First-principles data

compound, case, method, remark, result
pristine copper (111) substrate, "Fe atom (in C4FeO4; bonded to 4 C, and to 3 Cu of the surface) of reacted Fe(CO)5 (split into C4FeO4 (on Cu) and CO (on Cu)), coverage 1.14 per nm²", RPBE ΔSCF on r²SCAN+rVV10 geometries, "its lab check passed, but had no case like this; its calibration, in a metal, may not carry over; other products may be lower; less sure for a transition metal in a compound", binding energy E_b of the iron 2p3/2 level with respect to the Fermi energy after calibration to one experimental line 707.90 eV
isolated TiO2(101) slab of 4 cation layers cleaved from bulk anatase (I41/amd), "2×1 cell, with 2 H2O taken up on each face per 39 Å² cell", r²SCAN on r²SCAN+rVV10 geometries, not checked against measurements; sensitive to the arrangement of H, abs. face-to-face vacuum-level offset 0.01 eV